Simulation summary

A neutral Mo vacancy (next to 1 S, 2 Se and 3 Te) in Mo4S3Se2Te3 (space group Cm) (24-atom cell, from the pure elements) was studied in r2SCAN+rVV10 (remark: doubtful: it includes the strain energy of another functional's geometry), where its formation energy equals 3.8 eV. Within rev-vdW-DF2, neutral sulfur on the tin site in 2H-S$_{2}$Sn (in-plane strain: +1% biaxial, plane: (0001), cell size: 27 atoms, μ_Sn at the Sn-rich limit) (remark: doubtful: it includes the strain energy of another functional's geometry) is found to have a formation energy of 3.6 eV. Within LAK, a neutral palladium vacancy in orthorhombic PdSi (32-atom host supercell, Si-rich regime) (remark: doubtful: it includes the strain energy of another functional's geometry) is found to have a formation energy of 1.0 eV. Within PET-OMat-S (machine-learned potential), a neutral antimony vacancy in anti-La2O3-type Mg$_{3}$Sb$_{2}$ (in-plane strain: -1.5% biaxial, plane: (0001), cell size: 45 atoms, μ_Mg at the Mg-rich limit) is found to have a formation energy of 0.8 eV. Neutral arsenic on the indium site in AlAs$_{4}$GaIn$_{2}$ (space group No. 25) (32-atom cell, chemical potentials of the pure elements) was studied in PET-OMat-S (machine-learned potential), where its formation energy equals 1.5 eV. Within PET-OMat-S (machine-learned potential), a neutral Zr vacancy (site 2 of 2) in Zr4WC5 (space group R-3m) (30-atom cell, from the pure elements) is found to have a formation energy of 8.4 eV. Within MACE-MPA-0 (machine-learned potential), a neutral tungsten vacancy in MoSe$_{3}$TeW (space group No. 156) (24-atom cell, chemical potentials of the pure elements) (remark: doubtful: it includes the strain energy of another functional's geometry) is found to have a formation energy of 2.7 eV. A neutral interstitial nitrogen atom in Co$_{2}$NiSi$_{6}$ (space group No. 164) (36-atom cell, chemical potentials of the pure elements) was studied in SevenNet-0 (machine-learned potential) (remark: doubtful), where its formation energy equals 1.0 eV. Within SevenNet-0 (machine-learned potential), a neutral O interstitial in ferroelectric LiTaO3 (space group R3c) (40-atom cell, from the pure elements) is found to have a formation energy of 1.7 eV. Neutral titanium on the molybdenum site (site 1 of 2) in Mo$_{2}$Te$_{8}$TiW (space group No. 156) (36-atom cell, chemical potentials of the pure elements) was studied in rev-vdW-DF2, where its formation energy equals -0.6 eV. Within MACE-MPA-0 (machine-learned potential), a neutral aluminum vacancy in AlB$_{2}$N$_{4}$Sc (space group No. 6) (32-atom cell, chemical potentials of the pure elements) is found to have a formation energy of 3.1 eV. Within DFT-PBE, a neutral tellurium vacancy (next to 3 Ge and 3 Te) in GeSb$_{2}$Te$_{4}$ (space group No. 166) (28-atom cell, chemical potentials of the pure elements) is found to have a formation energy of 0.7 eV. A neutral copper vacancy in Cu$_{2}$FN (space group No. 115) (32-atom cell, chemical potentials of the pure elements) was studied in DFT-PBE, where its formation energy equals 1.1 eV. Within MACE-MPA-0 (machine-learned potential), neutral phosphorus on the gallium site in Al$_{2}$GaInP$_{4}$ (space group No. 6) (32-atom cell, chemical potentials of the pure elements) is found to have a formation energy of 2.2 eV. Neutral molybdenum on the niobium site (site 2 of 2) in MoN$_{4}$Nb$_{2}$Ti (space group No. 156) (32-atom cell, chemical potentials of the pure elements) was studied in DFT-PBE, where its formation energy equals 1.0 eV. Within MACE-MPA-0 (machine-learned potential), a neutral O vacancy (site 2 of 3) in GeSi3O8 (space group Cmmm) (24-atom cell, from the pure elements) is found to have a formation energy of 5.8 eV. A neutral yttrium vacancy in M'-O$_{4}$TaY (space group No. 13) (24-atom cell, chemical potentials of the pure elements) was studied in DFT-PBE, where its formation energy equals 14.2 eV. A neutral Si vacancy (site 3 of 8) in SnGe3Si8 (space group P3m1) (36-atom cell, from the pure elements) was studied in PET-OMat-S (machine-learned potential), where its formation energy equals 1.3 eV. Within DFT-PBE, neutral aluminum on the antimony site (site 1 of 4) in Al$_{3}$AsSb$_{2}$ (space group No. 156) (48-atom cell, chemical potentials of the pure elements) (remark: doubtful) is found to have a formation energy of 1.9 eV. Neutral arsenic on the germanium site (next to 6 Ge) in As$_{3}$Ge$_{5}$ (space group No. 221) (32-atom host supercell, Ge-rich regime) was studied in DFT-PBEsol (remark: doubtful: it includes the strain energy of another functional's geometry), where its formation energy equals -0.6 eV. A neutral Sn-on-Te antisite (next to 3 Pb and 3 Sn) in PbCdSnTe3 (space group P3m1) (24-atom cell, from the pure elements) was studied in rev-vdW-DF2 (remark: doubtful: it includes the strain energy of another functional's geometry), where its formation energy equals 1.5 eV. A neutral In vacancy in zinc-blende InSb (space group F-43m) (32-atom cell, Sb-rich) was studied in MACE-MPA-0+D3(BJ) (machine-learned potential), where its formation energy equals 1.0 eV. Neutral carbon on the nitrogen site in CHf$_{2}$N (space group No. 166) (28-atom cell, chemical potentials of the pure elements) was studied in DFT-PBE (remark: doubtful: it includes the strain energy of another functional's geometry), where its formation energy equals 1.9 eV. Within MACE-MPA-0 (machine-learned potential), a neutral interstitial boron atom in In$_{2}$Na (space group No. 191) (36-atom host supercell, Na-rich regime) is found to have a formation energy of 2.2 eV.